DFT results

| formula | space group | method | remark | ΔH_f [eV per atom] |
|---|---|---|---|---|
| Co5Ag3 | Pmm2 | DFT (r2SCAN) | - | 0.4 |
| As3 Ga1 In5 Sb3 | P3m1 | MACE-MPA-0 (machine-learned potential) | - | -0.2 |
| Ir7Ga3 | C2/m | MACE-MPA-0 (machine-learned potential) | - | -0.1 |
| C16H24Br4CuN2 | C2 | DFT (r2SCAN) | doubtful: it includes the strain energy of another functional's geometry | -0.2 |
| Mo1 Nb5 Ru4 | P4/mmm | DFT (r2SCAN) | - | -0.2 |
| Ca1 Fe1 Pt1 Si2 | I-4m2 | DFT (r2SCAN) | - | -0.7 |
| Ba1 N3 Ru1 | C2/m | DFT (r2SCAN) | doubtful | -0.3 |
| Ga3 La4 O12 Sc1 | P-1 | DFT (LDA) | doubtful: it includes the strain energy of another functional's geometry | -3.2 |